Calculated properties

Task: estimate the DFT-r2SCAN result for WC-type molybdenum phosphide (+3.6% [11-20]/[0001] shear strain).
Answer: average nearest-neighbor distance 2.417 angstrom, smallest first-neighbour distance of molybdenum 2.417 angstrom and distance from molybdenum to the furthest atom in its first coordination sphere 2.492 angstrom

Task: estimate the GLLB-SC result for Hg3SnSe2Br6 (space group C2/m).
Answer: average electron effective mass 0.74 m_0

Q: What does SevenNet-l3i5 (machine-learned potential) give for SrAl2TiO6 (space group R32)?
A: The atomic volume is 10 A^3/atom.

Task: estimate the rev-vdW-DF2 result for mercury(II) oxide (space group P3221) ((10-10) in-plane biaxial strain of +1.5%) (remark: doubtful).
Answer: harmonic mean of the directional hole effective masses 1.691 m_0

Q: What does DFT-HSE06 give for Ge4Sb2S7 (space group R-3m)?
A: The calculated energy band gap is 0.6 eV.

Q: What does PBEsol+SOC give for Al5NAs2Sb2 (space group Cm)?
A: The mean density of states in a window of roughly ±0.2 eV centred on EF is 0.075 states/eV per atom.

Q: What does DFT-r2SCAN give for CaCu2Ga (space group R-3m)?
A: The atomic volume is 19 A^3/atom.

Task: estimate the DFT-PBEsol result for RbKBrI (space group P4/mmm) (+1.6% biaxial strain in the (110) plane).
Answer: energy relative to the unstrained structure 1.973 meV/atom and average of the two in-plane principal stresses (tension taken as positive) 0.470 GPa

Task: estimate the DFT-r2SCAN result for ordered Mg0.375Cd0.25Zn0.375S (space group Cm) (at p = 12 GPa).
Answer: calculated lowest direct bandgap 2.776 eV

Q: What does evGW0@r²SCAN give for SrNiSeO6 (space group P312)?
A: The calculated energy band gap is 3.4 eV.

Q: What does HSE12s give for Tl2CuNiCl6 (space group P-3m1)?
A: The maximum site-projected spin moment is 1.720 μB.

Task: estimate the DFT-r2SCAN result for Pd2Ge3 (space group P63/mmc).
Answer: ΔEf -0.2 eV/atom

Task: estimate the DFT-PBEsol result for Ta7In (space group Cmmm) (at p = 9 GPa).
Answer: mean density of states in a window of roughly ±0.2 eV centred on EF 0.738 states/eV per atom

Q: What does DFT-PBEsol give for Ta2Mn2FeAl (space group Cmcm)?
A: The mass per unit volume is 11.57 g/cc, the average nearest-neighbor distance is 2.494 angstrom, the unit-cell edge length a is 4.802 angstrom, the cell length b is 8.398 angstrom, the c-axis length is 7.894 angstrom and the mean bond length between the Ta site and its 16 nearest neighbours is 2.858 angstrom.

Q: What does DFT-PBEsol give for Ti8Ru3Pd (space group P4/mmm)?
A: The mean density of states in a window of roughly ±0.4 eV centred on EF is 0.906 states/eV per atom, the G_VRH is 84.06 GPa, the polycrystalline Young's modulus (Hill) is 216.8 GPa, the C11 is 311.8 GPa, the C12 is 104.1 GPa and the C13 is 119.2 GPa.

Q: What does rev-vdW-DF2 give for MnN2Se2 (space group C2/m) (spins 120° spiral)?
A: The net spin moment is 0.0 μ_B/atom.

Task: estimate the DFT-PBEsol result for MgCd5ZnTe7 (space group R3m) (+2% uniaxial strain along [11-20]).
Answer: average electron effective mass 0.07 m_0

Q: What does rVV10 give for C18H16O4S2 (space group P21/c)?
A: The calculated lowest direct bandgap is 2.550 eV.

Task: estimate the r²SCAN+D3(BJ)-ATM result for Hf5C4O (space group R-3m).
Answer: atomic volume 12 A^3/atom

Task: estimate the PET-OMat-S+D3(BJ) (machine-learned potential) result for ordered ZnS0.2Te0.8 (space group Imm2).
Answer: lowest optical-branch frequency at the BZ center (negative for an imaginary mode) 39.85 cm⁻¹

Q: What does DFT (LDA) give for UPtIn (space group P-62m)?
A: The net spin moment is 0.7 μ_B/atom.
Experimentally, it has a saturation moment per atom of 0.0833 μB (Fe2P type, polycrystal, 4.2 K, spontaneous moment).

Task: estimate the PET-MAD-S 1.6 (machine-learned potential) result for NbZn2Sn (space group P4/mmm).
Answer: bulk modulus B 105 GPa

Q: What does DFT-HSE06 give for Ge6SnTe8 (space group R-3) (+2.25% [11-20]/[0001] shear strain)?
A: The calculated lowest direct bandgap is 0.499 eV.

Task: estimate the DFT-HSE06 result for GaAl3BN5 (space group R3m).
Answer: atomic volume 10 A^3/atom

Task: estimate the DFT-PBEsol result for lanthanum disilicate (space group Fd-3m).
Answer: G_VRH 98.06 GPa, polycrystalline Young's modulus (Hill) 254.1 GPa, C11 317.1 GPa, C12 152.0 GPa and C44 110.0 GPa

Task: estimate the DFT-HSE06 result for Pu2Rh2In (space group P4/mbm) (+0.8% uniaxial strain along [100]).
Answer: net spin moment 2.0 μ_B/atom

Task: estimate the MACE-MPA-0 (machine-learned potential) result for Rh2Cu (space group P2/m).
Answer: atomic volume 14 A^3/atom

Q: What does PET-MAD-S 1.6+D3(BJ) (machine-learned potential) give for SnTeSe4 (space group C2/m)?
A: The lowest optical-branch frequency at the BZ center (negative for an imaginary mode) is 58.25 cm⁻¹.

Task: estimate the DFT-r2SCAN result for La2AlSi2 (space group Immm) (on the lattice of Sc2AlSi2).
Answer: average nearest-neighbor distance 2.569 angstrom and mean bond length between the La site and its 15 nearest neighbours 3.132 angstrom

Task: estimate the SOGGA result for Mg3Pb4S7 (space group R-3m) (+2.25% [1-100]/[0001] shear strain).
Answer: mean density of states in a window of roughly ±0.4 eV centred on EF 0.041 states/eV per atom

Task: estimate the OFR2 result for LaZrN2 (space group R-3m).
Answer: mean density of states in a window of roughly ±0.2 eV centred on EF 0.277 states/eV per atom and avg. Fermi velocity vF 7.142 10⁵ m/s

Task: estimate the DFT-r2SCAN result for Hf3Ge2 (space group P4/mbm) (-3.6% biaxial strain in the (001) plane, other dimensions held).
Answer: average nearest-neighbor distance 2.611 angstrom, smallest first-neighbour distance of germanium 2.504 angstrom and distance from germanium to the furthest atom in its first coordination sphere 2.788 angstrom